Task: estimate the r²SCAN result for LaCoGe3 (I4mm).
Answer: resistivity at 300 K of a square wire 8 nm wide in r2SCAN 40.1 μΩ cm

Task: estimate the r²SCAN result for LaPdH3 (Pm-3m).
Answer: resistivity at 300 K of a square wire 8 nm wide in r2SCAN 87.4 μΩ cm

Task: estimate the r²SCAN result for LaPtGe (I4_1md).
Answer: resistivity at 300 K of a square wire 8 nm wide in r2SCAN 134.0 μΩ cm

Q: What does r²SCAN give for Pd3Hg2 (I4/mmm)?
A: The resistivity at 300 K of a square wire 8 nm wide in r2SCAN is 19.6 μΩ cm.

Task: estimate the r²SCAN result for MgZnSn (F-43m).
Answer: resistivity at 300 K of a square wire 8 nm wide in r2SCAN 37.2 μΩ cm

Task: estimate the r²SCAN result for Sr2N (P-3m1).
Answer: resistivity at 300 K of a square wire 8 nm wide in r2SCAN 28.1 μΩ cm

Q: What does r²SCAN give for Zr3NbGa2 (P-3m1)?
A: The resistivity at 300 K of a square wire 8 nm wide in r2SCAN is 56.6 μΩ cm.

Q: What does r²SCAN give for Lu2IrPd (I4/mmm)?
A: The resistivity at 300 K of a square wire 8 nm wide in r2SCAN is 15.7 μΩ cm.

Q: What does r²SCAN give for Cu2TiGa (Fm-3m)?
A: The resistivity at 300 K of a square wire 8 nm wide in r2SCAN is 28.2 μΩ cm.

Task: estimate the r²SCAN result for ZrTaTcOs (F-43m).
Answer: resistivity at 300 K of a square wire 8 nm wide in r2SCAN 32.4 μΩ cm

Q: What does r²SCAN give for Zr2CN (R-3m)?
A: The resistivity at 300 K of a square wire 8 nm wide in r2SCAN is 26.8 μΩ cm.

Q: What does r²SCAN give for B2 rhodium aluminide (Pm-3m)?
A: The resistivity at 300 K of a square wire 8 nm wide in r2SCAN is 35.8 μΩ cm.

Q: What does r²SCAN give for LaNiSi (I4_1md)?
A: The resistivity at 300 K of a square wire 8 nm wide in r2SCAN is 118.5 μΩ cm.

Task: estimate the r²SCAN result for ScRh3B (Pm-3m).
Answer: resistivity at 300 K of a square wire 8 nm wide in r2SCAN 45.0 μΩ cm

Q: What does r²SCAN give for L12 HfAl3 (Pm-3m)?
A: The resistivity at 300 K of a square wire 8 nm wide in r2SCAN is 18.8 μΩ cm.

Task: estimate the r²SCAN result for LiCa2Al3 (R-3m).
Answer: resistivity at 300 K of a square wire 8 nm wide in r2SCAN 27.8 μΩ cm

Task: estimate the r²SCAN result for YCu3Al2 (Cmmm).
Answer: resistivity at 300 K of a square wire 8 nm wide in r2SCAN 20.2 μΩ cm

Task: estimate the r²SCAN result for Ti3VC4 (Pm-3m).
Answer: resistivity at 300 K of a square wire 8 nm wide in r2SCAN 39.2 μΩ cm

Task: estimate the r²SCAN result for CaCu2Si (P6_3/mmc).
Answer: resistivity at 300 K of a square wire 8 nm wide in r2SCAN 18.0 μΩ cm

Q: What does r²SCAN give for MgCu4In (F-43m)?
A: The resistivity at 300 K of a square wire 8 nm wide in r2SCAN is 20.5 μΩ cm.

Task: estimate the r²SCAN result for La3P2I (Immm).
Answer: resistivity at 300 K of a square wire 8 nm wide in r2SCAN 38.2 μΩ cm

Q: What does r²SCAN give for 211 MAX phase vanadium aluminum carbide?
A: The resistivity at 300 K of a square wire 8 nm wide in r2SCAN is 22.0 μΩ cm.

Q: What does r²SCAN give for ScCuSn (P63mc)?
A: The resistivity at 300 K of a square wire 8 nm wide in r2SCAN is 60.6 μΩ cm.

Q: What does r²SCAN give for BaAu2H (Imm2)?
A: The resistivity at 300 K of a square wire 8 nm wide in r2SCAN is 34.1 μΩ cm.

Task: estimate the r²SCAN result for HfTi2B4 (Immm).
Answer: resistivity at 300 K of a square wire 8 nm wide in r2SCAN 15.8 μΩ cm

Task: estimate the r²SCAN result for Ca3Rh2H9 (P-3m1).
Answer: resistivity at 300 K of a square wire 8 nm wide in r2SCAN 71.8 μΩ cm

Task: estimate the r²SCAN result for 1T-cobalt ditelluride.
Answer: resistivity at 300 K of a square wire 8 nm wide in r2SCAN 36.5 μΩ cm

Task: estimate the r²SCAN result for Ti2TaC3 (Immm).
Answer: resistivity at 300 K of a square wire 8 nm wide in r2SCAN 20.6 μΩ cm

Task: estimate the r²SCAN result for CrB-type titanium monoboride.
Answer: resistivity at 300 K of a square wire 8 nm wide in r2SCAN 13.5 μΩ cm

Task: estimate the r²SCAN result for YCuP2 (P2_1/m).
Answer: resistivity at 300 K of a square wire 8 nm wide in r2SCAN 40.9 μΩ cm

Q: What does r²SCAN give for ScTiB4 (P6/mmm)?
A: The resistivity at 300 K of a square wire 8 nm wide in r2SCAN is 18.1 μΩ cm.

Q: What does r²SCAN give for CsCaAuHg3 (P3m1)?
A: The resistivity at 300 K of a square wire 8 nm wide in r2SCAN is 49.9 μΩ cm.